First-principles data

| compound | method | remark | defect formation energy (DFE) [eV] |
|---|---|---|---|
| three-coordinated O vacancy next to the Sc dopant in ZrO2 (Δμ(O) = −1 eV) | VASP (PBEsol, Makov-Payne) | Fermi level 2 eV below the conduction edge | 1.92 |
| fourfold vacancy beside Ti in HfO2 at Δμ(O) = −3.8 eV | VASP (PBEsol, Makov-Payne) | Fermi level 2 eV below the conduction edge | 1.32 |